Computed values

Formula	Space group	Functional	Result
tetragonal FeLuNO	P4/mmm	r²SCAN	volume 12 Å³ per atom
trigonal MoNbSe2Te2	P3m1	PBEsol+DMFT	largest lasting moment of a d shell in the paramagnet 0.280 μB; largest instantaneous moment of a d shell 1.788 μB; mass enhancement of the quasiparticles 1.176